DFT results

low-density amorphous structure of InGaZnO4 at 5.53 grams per cubic centimetre, O atom (bonded to 1 In and 2 Ga; 2.73 Å from the defect) at an O vacancy holding two H (charge 0; as two H on metals; the missing O was bonded to 2 In and 2 Zn; nearest metals In at 2.0 Å, Zn at 2.2 Å, In at 2.3 Å, Zn at 2.5 Å and Zn at 3.5 Å) | HSE06 on r²SCAN geometries (remark: such values missed their lab check; a learned potential made the glass) | electric quadrupole coupling constant C_Q of the O-17 nucleus 5.71 MHz